Simulation summary

non-crystalline In-Ga oxide of metal composition In:Ga = 1:5, Ga atom (bonded to 4 O; to 5 O without the defect; 2.95 Å from the defect) at an O vacancy with two H 4.2 and 7.2 Å away (charge +2; as one H on metal and a hydroxyl; the missing O was bonded to 3 Ga; the metals nearest to the vacant site are Ga at 1.9 Å, Ga at 2.2 Å, Ga at 2.3 Å, Ga at 3.0 Å and Ga at 3.0 Å) / r2SCAN (remark: such values missed their lab check; a learned potential made the glass) / C_Q (e²qQ/h) of ⁷¹Ga 22.9 MHz / electric-field-gradient (EFG) asymmetry η 0.84
breaking of the Ge-Si bond in a cluster model of SiGe, GeH2F-SiH3, on reaction with F⁻ in the aqueous phase, reactants plus 3 explicit H2O, etchant conc. 1 M, direct non-adduct route / PBE0-D3(BJ)/SMD//B3LYP-D4 (remark: this method missed its lab check; the change with temperature is unreliable; ωB97M-V's barriers for Ge and SiGe are far above those from measured etch rates) / log10(k_Eyring/s⁻¹) per bond at 80 °C with 1 mol/L etchant -10.4
cubic cobalt disilicide (Fm-3m), randomly distributed substitutional Ag on Co sites, 9% of Co sites, equivalent to 2.9 per 100 total lattice sites / PBEsol / shortest Ag–Ag distance 3.78 Å / shortest Ag–Co distance 3.73 Å / shortest Ag–Si distance 2.46 Å / shortest Co–Co distance 3.70 Å / shortest Co–Si distance 2.23 Å / shortest Si–Si distance 2.46 Å
monoclinic BiSbTe3 (P2/m), Nb dopant on a Bi site, ordered alloy / HSE06 (remark: an unsure finite-size correction; a charge may not be stable; this method missed its lab check on levels) / ZPL position for electron capture by a center of charge +1 0.36 eV / lattice reorganization energy λ (e⁻ capture, initial q = +1) 0.12 eV / peak emission energy E_em for electron capture at charge +1 (if radiative) 0.25 eV / full width at half maximum of the emission band at 300 K for electron capture at charge +1 0.18 eV
amorphous In2O3 (a-In2O3), In atom (bonded to 5 O; to 6 O without the defect; 2.55 Å from the defect) at interstitial H (charge +1; as a hydroxyl; nearest metals In at 2.6 Å, In at 2.6 Å, In at 2.6 Å, In at 2.7 Å and In at 2.8 Å) / HSE06 on r²SCAN geometries (remark: such values missed their lab check, which had only other elements; a learned potential made the glass) / ¹¹⁵In NMR quadrupolar coupling parameter C_Q -251 MHz
amorphous In-Ga-Zn oxide (In:Ga:Zn = 2:1:3), In atom (bonded to 4 O; 3.23 Å from the defect) at an O vacancy (charge 0; the missing O was bonded to 3 In and 1 Zn; nearest metals In at 1.7 Å, Zn at 1.9 Å, In at 2.5 Å, In at 2.6 Å and In at 3.2 Å) / HSE06 on r²SCAN geometries (remark: such values missed their lab check, which had only other elements; a learned potential made the glass; includes a lasting rearrangement of the glass) / ¹¹⁵In NMR quadrupolar coupling parameter C_Q -346 MHz
tetragonal (P42/nmc) ZrO2 co-doped with Y on 12.5% and Si on 6.25% of the cation sites, with compensating vacancies on 3.12% of the O sites, zero external stress, random alloy modelled by one Zr26Y4Si2O62 SQS / r²SCAN+rVV10 (remark: the tetragonal cell is distorted, and is tetragonal only on average) / mass density 5.795 g cm⁻³ / effective polar vibrational mode frequency 259 1/cm
hydroxylated (-111) face of monoclinic-phase HfO2 bearing 2.3 terminal and 2.3 bridging OH groups per square nanometer, C atom (in C3H7AlO; bonded to H, O and 2 C) of the adsorbed product of the step O-H* + O-AlMe(OiPr)* → (O)2Al(OiPr)* + CH4 (earlier: AlMe2(OiPr) monomer binds at O-H and loses Me as CH4), adsorbed at a surface density of 0.76 × 10¹⁴ per cm² / r²SCAN on r²SCAN+rVV10 geometries (remark: the product may have lower forms) / C Bader charge (ground state) 0.56 e / net Bader charge of the core-ionized carbon atom, core-hole charge included -0.55 e / increase in the adsorbate's Bader electron population with the core hole (an overestimate of the charge transfer) 0.14
MgO (Fm-3m), Hg on Mg's site, charge +1, spin 1/2, about D4h symmetry, nucleus: Hg with 6 O at 2.17 to 2.29 Å, part of the defect and with the most spin / DD-PBE0 on HSE06 geometries (remark: the isotropic part lacks core polarization) / ¹⁹⁹Hg isotropic hyperfine parameter a -2216 MHz / anisotropic ¹⁹⁹Hg hyperfine constant b (A∥ = a + 2b) -139 MHz
zincblende gallium monoarsenide, Tc dopant on a Ga site, total spin moment of 1 μB in the +1 charge state and 0 μB in the 0 charge state / r2SCAN (remark: such values missed their lab check) / full width at half maximum of the emission band at 0 K for electron capture at charge +1 0.09 eV
oxygen vacancy with incorporated chlorine near the interface between amorphous La2O3 and the amorphous SiO2 beneath it, 0.5 Å deep in a-La2O3, measured from interface 1 / HSE06 (remark: one site in one model; not checked against measurements) / energy gain on capture of a free Cl atom (positive if bound) without change of the charge state +1 3.92 eV / E_b(Cl) at E_F = midgap of a-La2O3 (vs. free Cl atom, E_b > 0 means bound) 3.70 eV
corundum (aluminum(III) oxide), Ru dopant on an Al site, charge +1, spin 1, about C1 symmetry, nucleus: Al with 6 O at 1.83 to 2.00 Å, 2.85 Å from the atom with the most spin / DD-PBE0 on HSE06 geometries (remark: the isotropic part lacks core polarization) / ²⁷Al isotropic hyperfine coupling constant 4.24 MHz / ²⁷Al anisotropic hyperfine constant b (A∥ = a + 2b) 0.92 MHz
fluorinated (-111) facet of m-ZrO2 carrying 18.0 F per square nanometre, ligand transfer F* + SOCl2 → Cl* + SOFCl, which hands Cl to a top Zr atom (originally bonded to 5 F and 3 O), 1.33 nm² slab cell / r²SCAN+rVV10 (remark: the saddle covers only part of the step; the saddle may be that of another motion; the starting site has a lower form; the surface is metastable, as it has a lower form) / Cl-Zr separation at the saddle point (bond formed in the reaction) 4.29 Å / S-F separation at the saddle point (bond formed in the reaction) 2.46 Å / r(S-Cl) at the TS, bond broken 3.06 Å / ν_imag of the transition state (lower bound) 57 1/cm
cubic scandium sesquioxide, N–N defect pair (N_O–N_O), ground-state structure at each charge state q / HSE06 (remark: the supercell may bias an open shell's anisotropy; not checked against measurements) / ε(+2/+1) − E_VBM at ΔV/V = -1.5% (hydrostatic) 2.692 eV / ε(+2/+1) − E_VBM at ΔV/V = +1.5% (hydrostatic) 2.813 eV / E_v-referenced +2/+1 charge-state transition energy at -2% biaxial strain in the (001) plane, most favourable orientation 2.507 eV / E_v-referenced +2/+1 charge-state transition energy at +2% biaxial strain in the (001) plane, most favourable orientation 2.720 eV / (+2/+1) charge transition level above the VBM at -1% strain under uniaxial stress along [110], most favorable defect orientation 2.706 eV / (+2/+1) charge transition level above the VBM at +1% strain under uniaxial stress along [110], most favorable defect orientation 2.745 eV
amorphous In-Ga-Zn oxide (In:Ga:Zn = 10:1:1), O atom (bonded to 3 In and 1 Ga; 3.84 Å from the defect) at interstitial H (charge -1; as a hydroxyl; nearest metals In at 2.7 Å, In at 2.8 Å, In at 2.8 Å, In at 3.0 Å and In at 3.0 Å) / r2SCAN (remark: not checked against measurements; a learned potential made the glass; metals trap two of the electrons, and in HSE06 such forms are almost never as stable as charge +1; includes a lasting rearrangement of the glass; without the cell's charged background, about 0.2 eV higher per unit of positive charge; with the core hole its sign may differ) / initial-state chemical shift of the O 1s binding energy from its mean in the defect-free film 0.29 eV / ΔE_B(O 1s, initial state) with respect to the same site in the defect-free cell -0.01 eV
TaB2 (P6/mmm), Zn on Ta's site / optB86b-vdW on r²SCAN geometries (remark: not checked against measurements) / solution energy of Zn relative to bulk Zn and bulk Ta 2.71 eV